Computed values

Rb2CaGeBr6 (Fm-3m); r2SCAN+rVV10; average Bader volume of Rb: 32.8 Å³; average Bader volume of Ca: 13.1 Å³; average Bader volume of Ge: 16.4 Å³; average Bader volume of Br: 41.4 Å³